formula  symmetry  system  method  remark  theoretical widest gap near the Fermi level [eV]  theoretical gap between filled and empty levels [eV]
SiC3  R3m, rhombohedral  neutral C vacancy (V_{C}) (next to 3 C and 1 Si), under -0.75% of biaxial strain in the (0001) plane ({111} on the underlying cubic axes), 28-atom cell  PBEsol  doubtful: the moment doesn't fit the electron count, so bands are partly filled on this k-mesh  0.801  0.000
SnSi5C6  P3m1, trigonal  Sb-on-Si substitution (Sb_{Si}) (site 2 of 5), 1 in 20  WC  -  0.696  0.000